Calculations on Lu3Si3B2H (P-62m) with DFT-r2SCAN yield a formation energy per atom of -0.58 eV per atom.

With DFT-r2SCAN, we obtain for ZnAlSbTe (R3m) a r2SCAN electronic dielectric constant of 9.06.

Calculations on L-Mg2NF with r2SCAN+D3 yield a theoretical density of 3.15 g cm⁻³ and a decomposition energy (negative if stable) of 0 meV atom⁻¹. When it is measured, the density is 3.07 g/cm³ (tetragonal, X-ray density, powder X-ray diffraction).

With r2SCAN+rVV10, we obtain for cesium dibromochloride (CsBr2Cl) (P2/m) a magnetic moment per atom of 0.00 μ_B/atom.